Simulation summary

Task: estimate the PBEsol result for Ta substituting for Pt in FePt2Ni (space group P4/mmm) (1 in 16).
Answer: a-axis lattice constant 3.815 angstrom, lattice constant c 3.631 angstrom, average nearest-neighbor distance at the 12-coordinate dopant site 2.650 angstrom and relative change in mean atomic volume 0.115 %

Q: What does PBEsol give for the (11-20) surface of KSmS2 (space group R-3m, no. 166) (slab thickness = 4.1 Å)?
A: The surface energy γ is 0.60 J/m².

Q: What does PBEsol+DMFT give for a Ga_Mo center in Ba2NbMoO6 (space group Fm-3m, no. 225) (substitution level 1/4)?
A: The largest long-lived d-shell local moment in the paramagnetic state is 2.570 μ_B and the instantaneous d-shell moment (maximum over sites) is 2.793 μ_B.

Q: What does optPBE-vdW give for Sr5Ca3Ni2S12 (space group R32, no. 155)?
A: The mh* (harmonic average over directions) is 0.775 m0.

Task: estimate the MS1 result for Hf4TaSb4 (space group I4/m, no. 87) (remark: doubtful: it includes the strain energy of another functional's geometry).
Answer: E_form -0.42 eV per atom

Q: What does HSE06 give for fergusonite LuNbO4 (space group C2/c)?
A: The mean atomic volume is 11.9 Å³ per atom.

Task: estimate the HSE06 result for the (100) surface of PtNi6Zn2 (space group C2/m, no. 12) (slab thickness = 15.1 Å).
Answer: total magnetic moment per atom 0.56 μB/atom

Task: estimate the BEEF-vdW result for Sr2IrO3 (space group Immm) (remark: doubtful: it includes the strain energy of another functional's geometry).
Answer: E_form -2.04 eV per atom

Task: estimate the PBEsol result for Bi substituting for Mg (site 1 of 3) in wadsleyite (Mg2SiO4) (space group Imma) (1 in 8).
Answer: ΔE_sub 7.61 eV

Q: What does r2SCAN give for a (100) film of ScHfCu (about 8 Å thick, with Li for the outermost Cu) (remark: doubtful)?
A: The work function Φ is 3.17 eV.

Task: estimate the PBEsol result for a neutral V_Ag center in Ba4AgZn3 (space group Pmm2, no. 25) (32-atom supercell, referenced to the pure elements) (remark: doubtful: it relaxed to a cell whose proportions differ from the given one's by over 8%).
Answer: ΔEf 0.84 eV

Task: estimate the HSE06 result for Cd4AtCl7 (space group P1, no. 1) (remark: doubtful: it relaxed to a cell whose proportions differ from the given one's by over 8%).
Answer: average electron effective mass 0.48 m0